1. GaSc5 (Cmmm): r2SCAN Curie-Weiss temperature θ_CW 110 K
2. Na4Sn2Si3O12 (R-3c): r2SCAN O 2p orbital occupancy per atom 5.2, O 2p-band center vs. VBM (occupied states) -2.29 eV
3. AuMg3Rh2 (P4/mmm): r2SCAN V/N 15.5 Å³ per atom
4. AuSnV2 (I4/mmm): r2SCAN with spin–orbit coupling local orbital moment on V for spin quantisation along the c axis -0.031 μB, V orbital magnetic moment (spin quantization axis along a) -0.031 μB
5. Ca3Pd2Sb3 (Cmcm), Mössbauer signal from 121Sb nuclei: r2SCAN average isomer shift relative to InSb 1.10 mm/s
6. AgBa8Sr2 (C2/m): r2SCAN logarithmic volume derivative of the magnetic moment -0.19, K 9.5 GPa
7. C9H14N2O2S (P-1): r2SCAN+rVV10 shifted to the HSE06 gap RI at 589 nm (vibration direction 24° from b) 1.58, refractive index at 589 nm at 47° to the c axis 1.78, index of refraction at 26° to the a-axis for a wavelength of 589 nm 2.08
8. CaO20P4V4 (P-1): r2SCAN+U shifted to the HSE06 gap RI at 589 nm (vibration direction 50° from b) 2.14, index of refraction at 15° to the a-axis for a wavelength of 589 nm 2.27, refractive index at 589 nm at 37° to the c axis 2.46
9. Sr2TeS (R-3m): r2SCAN+rVV10 valence-band hole effective mass within the ab plane 0.61 m0, c-axis hole mass m_h,c 1.3 m0
10. Fe2Pd4Cu3 (C2/m): r2SCAN average atomic basin volume of iron from Bader analysis 10.7 Å3, average atomic basin volume of palladium from Bader analysis 15.9 Å3, average atomic basin volume of copper from Bader analysis 11.5 Å3
11. NbCo4B2 (Cmmm): r2SCAN closest B–B contact distance 1.75 Å, minimum cobalt–boron bond distance d_min 2.12 Å, minimum niobium–boron bond distance d_min 2.54 Å
12. C15H10ClNO4S (P-1): HSE06 computed band gap E_g 2.66 eV
13. Mo5Ti2V (I4/mmm): r2SCAN resistivity–mean free path product along the worst axis 5.68 ×10⁻¹⁶ Ω m²
14. CuMg5Rh4 (P4/mmm): r2SCAN C_abs/V of a small sphere in water (400–700 nm) 24 μm²/μm³, C_abs/V of a small sphere in water (700–1350 nm) 4.9 μm²/μm³
15. AgInHfS3 (Cmcm): r2SCAN second-order elastic constant C44 19.7 GPa, second-order elastic constant C55 26.7 GPa, second-order elastic constant C66 21.5 GPa
16. Na2(UO2)3(P2O7)2 (P-1): r2SCAN computed band gap E_g 2.39 eV
17. Si3SrY (Cmcm): r2SCAN reflectance dip wavelength 440 nm, reflectivity at the dip 43 %
18. CaNi2Sn (P63/mmc): r2SCAN second-order elastic constant C11 183 GPa, second-order elastic constant C12 82.2 GPa, second-order elastic constant C13 17.9 GPa, second-order elastic constant C33 84.4 GPa, second-order elastic constant C44 17.9 GPa
19. BrF2K3 (Immm): r2SCAN+rVV10 average atomic basin volume of potassium from Bader analysis 20.6 Å3, average atomic basin volume of bromine from Bader analysis 46.1 Å3, average atomic basin volume of fluorine from Bader analysis 19.1 Å3
20. Ga2Ge3Sc3 (I4cm): r2SCAN plasma frequency ω_p 3.20 eV, RMS Fermi velocity 4.06 ×10⁵ m/s, ρλ 20.7 ×10⁻¹⁶ Ω m², lowest free-carrier plasma energy 2.81 eV, ħω_p (max) 3.86 eV, best-axis ρλ 14.6 ×10⁻¹⁶ Ω m²
21. La3Bi2Se (Immm): r2SCAN+rVV10 total DOS at the Fermi energy calculated with SOC 0.37 per eV per atom
22. Nb5Pt (Cmmm): r2SCAN resistivity–mean free path product along the worst axis 15.5 ×10⁻¹⁶ Ω m²
23. Pd6Sc5Ti (Immm): r2SCAN minimum titanium–palladium bond distance d_min 2.70 Å, minimum scandium–palladium bond distance d_min 2.79 Å
24. O6SeY2 (I4_1/acd): r2SCAN electric field gradient (EFG) V_zz at yttrium nuclei 6.60 ×10²¹ V/m², Y-site field-gradient asymmetry parameter 0.63, electric field gradient (EFG) V_zz at selenium nuclei -2.71 ×10²¹ V/m², Se-site field-gradient asymmetry parameter 0.00